Task: estimate the HSE06 on r2SCAN geometries result for an In atom (neighbours O at 2.10, 2.18, 2.22 and 2.32 Å; H at 1.78 Å; nearest metal In at 3.27 Å; 1.77 Å from the defect) at an O vacancy holding one H (charge +1; as H on metal; the missing O was bonded to 4 In; nearest metals In at 1.8 Å, In at 2.6 Å, In at 2.6 Å, In at 3.6 Å and In at 3.6 Å) in glassy In2O3 (remark: such values missed their lab check, which had only other elements; a learned potential made the glass; includes a lasting rearrangement of the glass).
Answer: quadrupole coupling C_Q of ¹¹⁵In -332 MHz and field-gradient asymmetry η 0.22

Task: estimate the LAK on r2SCAN geometries result for an In atom (bonded to 4 O at 2.00 to 2.14 Å) in non-crystalline In-Ga oxide of metal composition In:Ga = 1:1 (no defects, quench #4) (remark: such values missed their lab check, which had only other elements; a learned potential made the glass; the sign means little, as η is near 1).
Answer: quadrupole coupling C_Q of ¹¹⁵In 316 MHz

Task: estimate the LAK on r2SCAN geometries result for an In atom (bonded to 6 O at 2.06 to 2.58 Å) in amorphous In-Ga-Zn-O (In:Ga:Zn = 3:1:2) (no defects, quench #7) (remark: such values missed their lab check, which had only other elements; a learned potential made the glass; the sign means little, as η is near 1).
Answer: quadrupole coupling C_Q of ¹¹⁵In 291 MHz

Q: What does DFT-r2SCAN give for an In atom (with a share of the trapped electrons; neighbours O at 2.10, 2.18 and 2.29 Å; nearest metal Ga at 2.64 Å; 1.36 Å from the defect) at an O vacancy (charge 0; the missing O was bonded to 1 In, 1 Ga and 1 Zn; nearest metals In at 1.4 Å, Ga at 1.6 Å, Zn at 2.3 Å, Zn at 2.8 Å and Zn at 3.0 Å) in glassy InGaZnO4 (remark: such values missed their lab check, which had only other elements; a learned potential made the glass)?
A: The quadrupole coupling C_Q of ¹¹⁵In is 316 MHz and the field-gradient asymmetry η is 0.82.